Calculated properties

1. Lu0.5Ta0.5O2 glass: r2SCAN+rVV10 (remark: a learned potential made the glass) electronic dielectric constant 4.09, static dielectric constant 18.7
2. Si0.59Ca0.18P0.17Al0.06O1.88 glass: r2SCAN+rVV10 (remark: a learned potential made the glass) electronic dielectric constant 2.35, static dielectric constant 5.73
3. amorphous La35Al33Hf32 oxide: r2SCAN+rVV10 (remark: a learned potential made the glass; this method failed its lab check; its conductivities tend to be low) Allen-Feldman thermal conductivity (100 K) 0.375 W/(m K), Allen-Feldman thermal conductivity (150 K) 0.519 W/(m K), Allen-Feldman thermal conductivity (200 K) 0.627 W/(m K), Allen-Feldman thermal conductivity (250 K) 0.704 W/(m K), Allen-Feldman thermal conductivity (400 K) 0.829 W/(m K), Allen-Feldman thermal conductivity (500 K) 0.868 W/(m K)
4. O-La glass (40 at.% La, balance O), tungsten atom occupying a lanthanum site, avg. over sites: HSE06 hybrid DFT (remark: this method missed its lab check; a learned potential made the glass) vertical level above valence band (charge +3 to +2) 4.30 eV, vertical level below conduction band (charge +3 to +2) 0.48 eV, vertical level above valence band (charge +2 to +3) 1.72 eV, vertical level below conduction band (charge +2 to +3) 3.06 eV, vertical level above valence band (charge +2 to +1) 4.40 eV, vertical level below conduction band (charge +2 to +1) 0.40 eV